DFT results

| formula | symmetry | theory | remark | result |
|---|---|---|---|---|
| IrTi$_6$Ge | Pm-3, no. 200 | r²SCAN | the magnetic order is undecided | net spin moment 0.10 Bohr magnetons per atom |
| CuNi2O3 | C2 | r2SCAN+U | - | maximal altermagnetic spin-splitting energy 0.36 eV; average altermagnetic spin splitting 0.105 eV; stabilization energy of the best altermagnetic state over the best non-altermagnetic state 8.0 meV per magnetic atom |